Si0.5Ge0.5(100)-(2×1), with one H on each dimer atom, reaction Si-H* + PCl3 → Si-Cl* + PHCl2, 1.22 nm² cell by optB88-vdW//r²SCAN+rVV10 (remark: r2SCAN+rVV10 missed its lab check on barriers; one random arrangement of the alloy; the saddle covers only part of the step) → barrier height measured from the adsorbed state 1.18 eV, apparent activation energy relative to the separated reactants 0.74 eV
amorphous In-Zn oxide (In:Zn = 1:1), 36 Zn atoms, defect-free, quenched sample 2 by HSE06 on r²SCAN geometries (remark: such values missed their lab check; a learned potential made the glass) → all-site mean magnitude of C_Q (eQV_zz/h) for ⁶⁷Zn 20.4 MHz, mean absolute ⁶⁷Zn quadrupolar coupling constant C_Q over the 30 sites coordinated by 4 O atoms 21.0 MHz, mean absolute ⁶⁷Zn quadrupolar coupling constant C_Q over the 6 sites coordinated by 5 O atoms 17.6 MHz
zinc(II) selenide (ZnSe), Ni_i center by r²SCAN with HSE06 band edges (remark: a lower state may be missing) → zero-phonon line for hole capture in charge state 0 1.36 eV, E_rel (h⁺ capture at q = 0) 0.30 eV, ⟨ħω⟩ (h⁺ capture, initial q = 0) 23 meV, lower limit on the Huang–Rhys factor for hole capture by a center of charge 0 12.8, classical nonradiative hole-trapping barrier (defect charge 0 before capture) 0.95 eV, free-to-bound emission linewidth at 300 K (hole capture in charge state 0) 0.30 eV
molybdenum boron carbide (Mo2BC) (space group Cmcm, orthorhombic), crystal structure from r2SCAN, cell edges c, a, b in order of increasing length by LAK (remark: the lattice has imaginary phonons at 295 K in one or more functionals) → ⟨vF⟩ 5.42 ×10⁵ m/s